First-principles data

gas-phase dissociative ionization e⁻ + ZrMe3 → ZrMe2 + CH3⁺ + 2 e⁻
functional: r2SCAN-D4//ωB97X-D3(BJ)
remark: not checked against measurements; a ground state's spin is unsure
thermochemical threshold energy at 0 K: 13.13 eV

the gas-phase dissociative ionization e⁻ + GeMe(NMe2) → Ge(NMe2)⁺ + CH3 + 2 e⁻
functional: CCSD(T)//ωB97X-D3(BJ)
remark: not checked against measurements
thermochemical threshold energy at 0 K: 9.16 eV

PH$_3$⁺ + GaCl$_3$ + 2e⁻ fragmentation channel of gas-phase GaCl$_3$(PH$_3$) under electron impact
functional: r2SCAN-D4//ωB97X-D3(BJ)
remark: not checked against measurements
thermochemical threshold energy at 0 K: 10.40 eV

gas-phase dissociative electron attachment e⁻ + SnH2Me2 → SnHMe2 + H⁻
functional: PBE0-D3(BJ)//ωB97X-D3(BJ)
remark: not checked against measurements
thermochemical threshold energy at 0 K: 2.54 eV

Cl⁺ fragment ion production via e⁻ + FeCl$_2$ → FeCl + Cl⁺ + 2e⁻ in the gas phase
functional: r2SCAN-D4//ωB97X-D3(BJ)
remark: not checked against measurements; a ground state's spin is unsure
thermochemical threshold energy at 0 K: 17.76 eV

gas-phase dissociative ionization e⁻ + ZnMe(SiMe3) → Zn(SiMe3)⁺ + CH3 + 2 e⁻
functional: ωB97M-V//ωB97X-D3(BJ)
remark: not checked against measurements
thermochemical threshold energy at 0 K: 8.88 eV

gas-phase DEA pathway of Te(SiH$_3$)Cl with TeCl⁻ as the ionic fragment and SiH$_3$ as the neutral fragment
functional: B2GP-PLYP-D3(BJ)//ωB97X-D3(BJ)
remark: not checked against measurements
thermochemical threshold energy at 0 K: 0.25 eV

the gas-phase dissociative electron attachment e⁻ + Ge(O)H → GeO + H⁻
functional: B2GP-PLYP-D3(BJ)//ωB97X-D3(BJ)
remark: not checked against measurements
thermochemical threshold energy at 0 K: -0.10 eV

electron-impact fragmentation of CHF$_2$I gas into the cation CHFI⁺ and the atomic anion F⁻
functional: ωB97M-V//ωB97X-D3(BJ)
remark: not checked against measurements
thermochemical threshold energy at 0 K: 9.73 eV

gas-phase dissociative ionization e⁻ + Al(EtCp)Me → Al(EtCp)⁺ + CH3 + 2 e⁻
functional: ωB97M-V//ωB97X-D3(BJ)
remark: not checked against measurements
thermochemical threshold energy at 0 K: 8.46 eV

the gas-phase dissociative electron attachment e⁻ + MeOCH2CH2OMe → CH3OCH2CH2 + OCH3⁻, parent molecule: 1,2-dimethoxyethane
functional: r2SCAN-D4//ωB97X-D3(BJ)
remark: not checked against measurements
thermochemical threshold energy at 0 K: 1.79 eV

gas-phase dissociative ionization e⁻ + AlMe(SiMe3) → Al(SiMe3)⁺ + CH3 + 2 e⁻
functional: CCSD(T)//ωB97X-D3(BJ)
remark: not checked against measurements
thermochemical threshold energy at 0 K: 8.80 eV

gas-phase electron-impact dissociative ionization e + MoO(OH) → Mo(OH)⁺ + O + 2e
functional: ωB97M-V//ωB97X-D3(BJ)
remark: not checked against measurements; unsure, as CCSD(T) disagrees
thermochemical threshold energy at 0 K: 13.90 eV

the gas-phase dissociative electron attachment e⁻ + Pt(acac)2 → Pt(acac)⁻ + acac, acac: acetylacetonato
functional: B2GP-PLYP-D3(BJ)//ωB97X-D3(BJ)
remark: not checked against measurements
thermochemical threshold energy at 0 K: 3.85 eV

gas-phase dissociative electron attachment e⁻ + SiMe(SH) → SiMe + SH⁻
functional: PBE0-D3(BJ)//ωB97X-D3(BJ)
remark: not checked against measurements
thermochemical threshold energy at 0 K: 1.58 eV

dissociative electron attachment to gas-phase InF$_2$(OH) yielding F⁻ and InF(OH)
functional: CCSD(T)//ωB97X-D3(BJ)
remark: not checked against measurements
thermochemical threshold energy at 0 K: 1.19 eV